Cd3Ni2Dy2 (#65) by r2SCAN meta-GGA => density 9.09 g/cm³, energy above competing phases 14 meV/atom, states at Fermi level 0.51 per eV per atom
copper manganite (#212) by r2SCAN+U => density 5.40 g/cm³, energy above competing phases 31 meV/atom; vs observed: CuMn2O4 (Fd-3m): density 5270 kg/m³
Sr2CaSi2N2 (P21/m) by r2SCAN meta-GGA => density 3.42 g/cm³, energy above competing phases 102 meV/atom, cohesive energy 4.44 eV/atom, states at Fermi level 0.15 per eV per atom
BeCu2SiTe4 (#82) by r2SCAN meta-GGA => density 5.59 g/cm³, energy above competing phases 8 meV/atom, cohesive energy 3.37 eV/atom
ZnAl2GeN4 (I-42m) by r2SCAN+rVV10 => density 4.77 g/cm³, energy above competing phases 9 meV/atom, cohesive energy 5.08 eV/atom
BaCrTeO6 (C2) by r2SCAN meta-GGA => density 5.16 g/cm³, energy above competing phases 30 meV/atom, cohesive energy 4.81 eV/atom
PdRuZr4 (#124) by r2SCAN meta-GGA => density 7.83 g/cm³, energy above competing phases 64 meV/atom, cohesive energy 5.95 eV/atom, states at Fermi level 0.91 per eV per atom
SnHgAg2Te2S2 (#5) by r2SCAN+rVV10 => density 6.25 g/cm³, energy above competing phases 69 meV/atom, cohesive energy 2.91 eV/atom
La2ZrO5 (C2/c), no spin by r2SCAN meta-GGA => density 6.08 g/cm³, cohesive energy 7.18 eV/atom
AlRu2Ca2 (#71) by r2SCAN meta-GGA => density 4.92 g/cm³, energy above competing phases 89 meV/atom, cohesive energy 4.27 eV/atom, states at Fermi level 0.42 per eV per atom
Mg4Sc5 (#139) by r2SCAN meta-GGA => density 2.48 g/cm³, energy above competing phases 46 meV/atom, cohesive energy 2.99 eV/atom, states at Fermi level 0.92 per eV per atom
IrBa2Ge (#160) by r2SCAN+rVV10 => density 6.14 g/cm³, cohesive energy 4.52 eV/atom
Cr2RaO6 (#12) by r2SCAN+U => density 5.08 g/cm³, energy above competing phases 106 meV/atom
Y4Sb3Te (Pmmm) by r2SCAN+rVV10 => density 5.99 g/cm³, energy above competing phases 2 meV/atom, cohesive energy 5.02 eV/atom, states at Fermi level 0.25 per eV per atom
AlPd6V (#123) by r2SCAN meta-GGA => density 10.26 g/cm³, energy above competing phases 2 meV/atom, cohesive energy 4.57 eV/atom, states at Fermi level 0.58 per eV per atom
AlFe2VB4 (#47) by r2SCAN meta-GGA => density 5.63 g/cm³, energy above competing phases 3 meV/atom, cohesive energy 5.78 eV/atom, states at Fermi level 0.21 per eV per atom
BaAu5Si2 (Pnma) by r2SCAN meta-GGA => density 11.68 g/cm³, energy above competing phases -54 meV/atom, cohesive energy 4.00 eV/atom, states at Fermi level 0.28 per eV per atom
Ti4SiN2 (#63) by r2SCAN meta-GGA => density 4.86 g/cm³, energy above competing phases 49 meV/atom, cohesive energy 6.14 eV/atom, states at Fermi level 0.51 per eV per atom
AlFe3Mn4 (#69) by r2SCAN meta-GGA => density 6.85 g/cm³, energy above competing phases 110 meV/atom, cohesive energy 3.80 eV/atom, states at Fermi level 0.60 per eV per atom
strontium metavanadate (#60), spin-unpolarized by r2SCAN meta-GGA => density 4.20 g/cm³, cohesive energy 5.91 eV/atom
Ga2Ir (#225) by r2SCAN+rVV10 => density 10.95 g/cm³, energy above competing phases 92 meV/atom, cohesive energy 4.96 eV/atom, states at Fermi level 0.41 per eV per atom
HgInPSe (R3m) by r2SCAN+rVV10 => density 6.54 g/cm³, energy above competing phases 29 meV/atom, cohesive energy 2.72 eV/atom
AgLa3GeS7 (#173) by r2SCAN meta-GGA => density 4.87 g/cm³, energy above competing phases -36 meV/atom, cohesive energy 5.02 eV/atom; vs observed: density 4.966 g/cm³ (hexagonal, calculated from X-ray cell)
calcium samarium oxyborate (#8) by r2SCAN+rVV10 => density 3.73 g/cm³, energy above competing phases 3 meV/atom